With r2SCAN+rVV10, we obtain for CsPa2Br8 (P-1, No. 2) a formation energy per atom of -1.7 eV atom⁻¹. With DFT (r2SCAN), we obtain for Sr2Pd3Ga4Al (P-4m2, No. 115) an average Sr Bader charge of 1.39 e, an average Pd Bader charge of -1.00 e, an average Ga Bader charge of -0.20 e and an average Al Bader charge of 1.02 e. Calculations on NaZn2GaCl6 (C2/c, No. 15) with r2SCAN+rVV10 yield an average Na Bader charge of 0.89 e, an average Zn Bader charge of 1.19 e, an average Ga Bader charge of 0.76 e and an average Cl Bader charge of -0.67 e. With DFT (r2SCAN), we obtain for Y8GaSe4S3 (R-3m) a perceptual lightness L* of 65, an a* value of 5, a CIE b* of 16 and a CIE 1976 a,b chroma of 17. Calculations on Zr2Rh3Pd3 (Pmmm, No. 47) with DFT (r2SCAN) yield a zirconium 4d density of states at the Fermi energy per eV per zirconium atom of 0.38, a rhodium 4d density of states at the Fermi energy per eV per rhodium atom of 1.02 and a palladium 4d density of states at the Fermi energy per eV per palladium atom of 0.49. With DFT (r2SCAN), we obtain for YSc2Pd4In (R-3m, No. 166) a minimum scandium–palladium bond distance d_min of 2.79 Å, a minimum palladium–indium bond distance d_min of 2.83 Å and a minimum yttrium–palladium bond distance d_min of 2.86 Å. Calculations on Li2Pd3B (P4332, No. 212) with DFT (r2SCAN) yield a minimum palladium–boron bond distance d_min of 2.14 Å and a first-neighbor distance r(Li–Li) of 2.58 Å. Calculations on Sr2Ag3Zn4Sn (P-4m2, No. 115) with DFT (r2SCAN) yield a volume-normalized absorption cross section of a small nanosphere in water (400–700 nm) of 24 μm²/μm³ and a volume-normalized absorption cross section of a small nanosphere in water (700–1350 nm) of 4.6 μm²/μm³.